First-principles data

- formation of surface-bound Al(CH3) and acac fragments from Al(acac)(CH3) adsorbed on the Al/Co-terminated (110) facet of CoAl, acac: acetylacetonate: harmonic transition-state theory on optB88-vdW//rev-vdW-DF2 (remark: the same calculation in rev-vdW-DF2 missed its lab check on barriers; the saddle has no imaginary mode on a rigid slab; DFT didn't follow the whole path) log10 k_b (s⁻¹ per site, unit coverages) at 300 °C 10.0
- single Mn adatom on a free-standing pristine GaSe monolayer: HSE06+rVV10 on r²SCAN+rVV10 geometries (remark: not checked against measurements; a trap on the path costs more to leave) cross-layer diffusion barrier starting at the landing site 0.87 eV
- intermediate in the aqueous oxidation of the Si-H bond of Si(OSiH3)3-H (a cluster model of silicon's native oxide) by peracetic acid with HF, 3 further explicit waters, etchant at 1 mol/L, its parts already together, multistep oxidation; at this point: adduct: ωB97M-V/SMD//B3LYP-D4 Wiberg bond index (WBI) for the Si-H bond to the departing group 0.80, partial charge on the central Si from IAO population analysis 1.61 e, IAO partial charge of the leaving hydrogen atom -0.22 e
- amorphous In-Ga-Zn-O (In:Ga:Zn = 2:1:1), O atom (bonded to 1 In and 2 Ga at 1.86 to 2.19 Å) (the higher in coupling of 2 such), sample 6, generated by quenching, no defect introduced: LAK on r²SCAN geometries (remark: such values missed their lab check; a learned potential made the glass) nuclear quadrupole coupling constant C_Q of ¹⁷O 5.33 MHz
- monoclinic ZrO2 (P2_1/c, No. 14), defect pair of a H interstitial and a F interstitial, charge +1, spin 1/2, about C1 symmetry, nucleus: Zr with 7 O at 2.06 to 2.33 Å and 1 F at 2.25 Å, 2.23 Å from the atom with the most spin: DFT-HSE06 (remark: the isotropic part is numerically unsure by about 3 MHz; the isotropic part lacks core polarization) ⁹¹Zr isotropic hyperfine coupling constant 3.92 MHz
- tetragonal (P42/nmc) Hf0.5Zr0.5O2 with Ca on 6.25% of the cation sites and W on 6.25% of the cation sites, stress-free, one quasi-random Hf14Zr14Ca2W2O64 cell: r²SCAN+rVV10 (remark: not checked against measurements; the tetragonal cell is distorted, and is tetragonal only on average) min(a_pc, b_pc, c_pc) 5.080 Å, middle pseudocubic lattice parameter 5.088 Å, longest pseudocubic lattice constant 5.231 Å
- zinc-blende SiGe, Si monovacancy, chemically ordered alloy, total spin moment of 3 μ_B in the -1 charge state and 2 μ_B in the -2 charge state: DFT-r2SCAN (remark: the spin is unsure; such barriers missed their lab check, and real ones can be far lower) classical electron capture barrier at charge -1 from the configuration coordinate diagram 0.04 eV, ΔE_b for e⁻ capture (Marcus), initial charge state -1 0.01 eV, Marcus hole-capture barrier, q = -2 0.60 eV
- InAs (P63mc), inclusion of four cubically stacked layers on (0001), both faces together: DFT-r2SCAN (remark: not checked against measurements) fault energy per unit area -59.1 mJ/m², unrelaxed fault energy -58.0 mJ/m²
- hydrogenated amorphous silicon carbide (a-SiC:H, 42 at.% H, Si40C44H60 cell), reaction Si-Si + NH3 → Si-NH2 + H-Si of one molecule with one Si-Si bond, averaged over 3 representative bonds: rev-vdW-DF2 on r²SCAN+rVV10 geometries (remark: the same calculation in r2SCAN+rVV10 missed its lab check on reaction energies; the glass is a bond-switching model; many such bonds gave no path; at some sites the attacked bond doesn't fully break) energy change on reaction, starting from the free gas and the gas-free glass (negative when favoured) 1.30 eV
- a-InGaZnO4, O atom (bonded to 1 Ga and 3 Zn; 3.35 Å from the defect) at interstitial H (charge -1; as a hydroxyl; nearest metals Ga at 2.4 Å, Ga at 2.5 Å, Ga at 2.7 Å, In at 2.8 Å and Ga at 2.9 Å): LAK on r²SCAN geometries (remark: such values missed their lab check; a learned potential made the glass; it may ionize in a larger cell; metals trap two of the electrons, and in HSE06 such forms are almost never as stable as charge +1) nuclear quadrupole coupling constant C_Q of ¹⁷O -3.14 MHz
- a free-standing (110) film of 8 cation layers cut from polar orthorhombic (Pca21) Hf0.5Zr0.5O2, polar axis c, Hf and Zr in alternate planes, with 3 HCl taken up on each face per 37 Å² cell: r²SCAN+rVV10 (remark: not checked against measurements) d_1,2 (cation layers numbered from the surface, mean of both surfaces) 1.695 Å, d_2,3 (cation layers numbered from the surface, mean of both surfaces) 1.993 Å, d_3,4 (cation layers numbered from the surface, mean of both surfaces) 1.637 Å, d_4,5 (cation layers numbered from the surface, mean of both surfaces) 2.025 Å
- reaction Ru(EtCp)(dmpd)(g) + 22/3 H2(g) → Ru(s) + 16/3 C2H4(g) + 10/3 CH4(g), dmpd: 2,4-dimethylpentadienyl: optB88-vdW//rev-vdW-DF2 (remark: this method missed its lab check, putting depositions too far uphill) reaction energy (electronic) -1.74 eV, reaction free energy at 200 °C with each gas at 1 bar -2.24 eV, reaction free energy at 300 °C with each gas at 1 bar -2.52 eV, reaction free energy at 400 °C with each gas at 1 bar -2.77 eV
- molybdenum–tin neutral-atom pair in isolation, lowest state found, impact parameter b = 0, vs. E_cm: scalar-relativistic MP2 (remark: not checked against measurements) r_min at 3000 eV 0.501 Å
- MoP (P-6m2, No. 187), self-supporting film (orientation (10-10), thickness 1.12 nm), [1-210] transport at 300 K, 8 atomic planes, top and bottom surfaces differ, upper one terminated by P: PBEsol on rescaled r²SCAN geometries (remark: not checked against measurements) ballistic Landauer conductance per unit width at μ − E_F = -0.2 eV 8.10 G₀/nm, ballistic Landauer conductance per unit width at μ − E_F = -0.1 eV 8.00 G₀/nm, ballistic Landauer conductance per unit width at μ − E_F = +0.1 eV 7.61 G₀/nm, ballistic Landauer conductance per unit width at μ − E_F = +0.2 eV 7.22 G₀/nm
- Mn on the Al sublattice at the Σ3 (112)[1-10] symmetric tilt GB of Cu3Au-structured Al3Sc, A = 1.64 nm² per solute: DFT-r2SCAN (remark: not checked against measurements; the host has moments that may be an artifact; the cut leaves faces that lie above the crystal's plain ones) free-surface minus interface segregation energy per solute atom (Rice-Wang, negative = embrittling), with the most stable site on either fracture surface -0.52 eV, change in ideal work of separation per area, solute in its most stable free-surface site on either side -0.05 J/m^2, fracture-surface segregation energy, lowest over the sites of both surfaces, relative to substitutional solute in bulk Al3Sc (negative = attractive) -0.66 eV
- F at the Σ11 (113)[1-10] STGB in fcc Ir, sitting substitutionally on Ir positions, solute excess counted as 2.72 solute atoms per nm²: LAK + Landauer transport (remark: the same calculation in r2SCAN missed its lab check on pure metals' clean boundaries) RA_doped − RA_clean 0.199 fΩ m², specific resistance (resistance × area) 0.499 fΩ m², mean reflection coefficient for electrons 50.0 %, conductance per area from the Landauer formula 1.002 ×10¹⁵ S/m²
- wurtzite BeO (P63mc), Si on Be's site, charge +2, no free-carrier scattering, 1e20 defects/cm³: HSE06 (partly with r²SCAN force constants) + T-matrix and Boltzmann transport (remark: the same calculation in r2SCAN missed its lab check on dopants that give free carriers; the defect's scattering is probably a little low) average rate of phonon scattering by defects at 3 THz from bond-stiffness changes alone 0.12 ns⁻¹, average rate of phonon scattering by defects at 4 THz from bond-stiffness changes alone 0.44 ns⁻¹, average rate of phonon scattering by defects at 6 THz from bond-stiffness changes alone 2.4 ns⁻¹, average rate of phonon scattering by defects at 8 THz from bond-stiffness changes alone 8.5 ns⁻¹, average rate of phonon scattering by defects at 12 THz from bond-stiffness changes alone 58 ns⁻¹, average rate of phonon scattering by defects at 16 THz from bond-stiffness changes alone 170 ns⁻¹
- ZrO2 in the polar orthorhombic Pca2_1 structure with Sc replacing 6.25% of the cations and O vacancies on 1.56% (compensating) and 1.56% (uncompensated) of the O sites, zero stress, single Zr30Sc2O62 SQS, single domain, axis 1 ∥ long axis, axis 3 ∥ P (fluorite reference): DFT-HSE06 (remark: not checked against measurements) C11 339 GPa, C22 386 GPa, C33 387 GPa, C23 128 GPa, C13 102 GPa, C12 133 GPa
- amorphous SiO2 with 4.1 OH per nm², C atom (in C5H15N2Si; bonded to 3 H and Si) of the adsorbed product of the step O-H* + SiMe2(NMe2)2 → O-SiMe(NMe2)2* + CH4, coverage 0.69 per nm²: PBEsol ΔSCF on r²SCAN+rVV10 geometries (remark: its lab check passed, but had no case like this; one small patch, and a learned potential made the glass; the surface is metastable, as it has a lower form; the product may have lower forms) C 1s core-electron binding energy (CEBE) from the adsorbate-free substrate's vacuum level on a scale anchored to one measured line 290.05 eV
- the reaction W((CH3)3CN)2* → W(CH3C(CH2)(CH3)N)((CH3)3CN)* + H* on Si-terminated tetragonal WSi2(112): r²SCAN+rVV10//rev-vdW-DF2 (remark: this method puts whole depositions too far uphill) ΔE_rxn (species adsorbed separately) -0.84 eV
- gas-phase ion-pair formation e⁻ + HfCp2H2 → HfCpH2⁺ + Cp⁻ + e⁻: r²SCAN-D4//ωB97X-D3(BJ) (remark: not checked against measurements) E_th (thermochemical, 0 K) 9.43 eV
- amorphous Al2O3 with 7.2 OH per nm², reaction OH* + BuPO3H2 → O2P(OH)Bu* + H2O (BuPO3H2 = butylphosphonic acid), 1.11 nm² cell: r²SCAN+rVV10 (remark: one patch of a glass that a learned potential made; other bonds change too; the path is probably at a poor site; the slab has a lower form) d(Al–O) of the new bond in the product 1.88 Å
- pseudomorphic Ru on Au(110): r²SCAN+rVV10 (remark: this method missed its lab check on wetting) ΔE_f (ML 1) per atom vs. unstrained bulk metal, negative for wetting 1.91 eV, per-atom energy of added monolayer 2 with the unstrained bulk metal as zero 0.67 eV, Δγ = (E_ML/sub − E_sub − N E_bulk)/A 2.57 J/m^2, binding energy per atom of the first monolayer relative to free atoms (positive = bound) 4.76 eV, E_buried − E_overlayer per film atom, for the first monolayer under the top substrate layer -0.53 eV
- gas-phase dissociation SiH(NMe2)3 → Si(NMe2)3 + H: r²SCAN-D4//ωB97X-D3(BJ) (remark: not checked against measurements) BDE at 0 K 3.75 eV
- the gas-phase reaction Te(iPr)2 + HF → Te(iPr)F + C3H8: r²SCAN-D4//PBE0-D3(BJ) (remark: not checked against measurements; the barrier from the reactants' complex may be much higher) one-step barrier height in enthalpy at 298 K with respect to the free reactants 183.7 kJ mol⁻¹
- Au (Fm-3m), Ga on Au's site: DFT-PBEsol (remark: this method missed its lab check) ΔE^f (hydrostatic, ΔV/V_0 = -1.5%) -19 meV, ΔE^f (hydrostatic, ΔV/V_0 = +1.5%) 15 meV, formation energy shift under -2% in-plane biaxial strain on (111) -70 meV, formation energy shift under +2% in-plane biaxial strain on (111) -38 meV, formation energy change ΔE_form (uniaxial stress ∥ [100], -1% strain) -7 meV, formation energy change ΔE_form (uniaxial stress ∥ [100], +1% strain) -4 meV
- pristine Rh(111), Cl atom (bonded to 3 Rh of the surface) of reacted AlCl3 (split into AlCl2 (on Rh) and Cl (on Rh)), coverage = 1.01/nm2: r²SCAN ΔSCF on r²SCAN+rVV10 geometries (remark: its lab check passed, but had no case like this; other products may be lower) Cl 2p3/2 core-electron binding energy (CEBE) from E_F on a scale anchored to one measured line 198.74 eV
- beta-Si3N4, defect pair of O replacing N and Al replacing Si, charge 0, on the N site with 3 Si at 1.73 Å, atom: N with 2 Si at 1.69 to 1.70 Å and 1 Al at 1.81 Å, 1.8 Å from the defect: HSE06 ΔSCF on r²SCAN geometries (remark: such values missed their lab check) nitrogen 1s core-electron binding energy minus its value at the same site in the defect-free lattice -0.77 eV, ΔE_B(N 1s) relative to the perfect-crystal N site average -0.67 eV
- the reaction CH3CH2CH3* → CH3CH2CH2* + H* on W(110): r²SCAN+rVV10//rev-vdW-DF2 (remark: not checked against measurements) ΔE_rxn (species adsorbed separately) -1.11 eV
- a parallel bilayer of WS2 sliding from AbA BcB to AbA CaC stacking, sites lettered from the bottom, anions in capitals: rev-vdW-DF2 (remark: the same calculation in r2SCAN+rVV10 missed its lab check; sensitive to the choice of valence shells) shear domain wall width (Frenkel-Kontorova model) 4.20 nm
- zinc-blende BN, As replacing N, charge state +2: DFT-r2SCAN (remark: rough, as its electronic state depends on the k-points) nearest-neighbor As–B distance (3 B atoms) 1.84 Å, distance between As and its 4th closest B neighbour 2.06 Å
- Si substituting for Ti at the coincidence interface of C54 TiSi2(001) with Si-terminated 3C-SiC(111), one antisite atom per 0.59 nm², matched at 3:7 surface cells, rotated by 10.7°, SiC strained by 1.6% and 1%, with a the shortest axis and c the longest: DFT-PBEsol (remark: not checked against measurements; an idealized interface, with no sites tried inside the SiC; the antisite atom relaxes over 1 Å off that site) lowest segregation energy, referenced to a substitutional site in bulk TiSi2 (negative values favour segregation) -2.33 eV